{"formula": "TiN", "sg": "#225", "case": "bound I–vacancy pair, with the vacancy on the N site,", "xc": "r2SCAN+rVV10 on rescaled r2SCAN geometries", "remark": "not checked against measurements; the small cell strains the interstitial, raising its energy; the small cell strains the trapped impurity, raising its energy", "log₁₀ cv for 50% I trapping at 100 °C (cv in vacancies per host atom)": -89.0, "log₁₀ cv for 50% I trapping at 400 °C (cv in vacancies per host atom)": -49.0, "log₁₀ cv for 50% I trapping at 800 °C (cv in vacancies per host atom)": -30.4}